Q: What does r²SCAN with HSE06 band edges give for Pt_Ti in tetragonal lead(II) titanate [P4mm] (using elemental reference phases for the atomic chemical potentials) (remark: not checked against measurements)?
A: The midgap formation energy is 9.18 eV and the most stable charge state with the Fermi level at midgap is 0.00 e.

Task: estimate the hybrid DFT (HSE06) result for vanadium (V, which isn't a vacancy) on Al's site in Ga7AlAs8 [F-43m] (an ordered alloy, with the pure elements as reservoirs) (remark: a hybrid suits this metal reservoir poorly; not checked against measurements).
Answer: midgap formation energy 0.61 eV, most stable charge state with the Fermi level at midgap 0.00 e, E_f(q = 0, EF = E_VBM) 0.61 eV and E_f(q = -1, EF = E_VBM) 1.94 eV